| Compound | Case | Method | Remark | Stable charge state at the VBM of 4H-SiC [e] | q at E_F = E_CBM (4H-SiC) [e] |
|---|---|---|---|---|---|
| O interstitial near the SiO2/4H-SiC(1-100) interface | bonded to 1 C + 1 Si at q = 0 and to 4 Si at q = -2, 4H-SiC, 5.5 Å from interface 2 | HISS | one site in one model; shallow levels aren't counted; its depth differs with its charge | 0.00 | -2 |